Calculated properties

Co$_{3}$FeSe$_{4}$ (space group Cm) was studied in r2SCAN meta-GGA, where its principal EFG component V$_{zz}$ at the Fe site equals -2.25 ×10²¹ V/m² and its EFG asymmetry parameter η at the Fe site equals 0.41.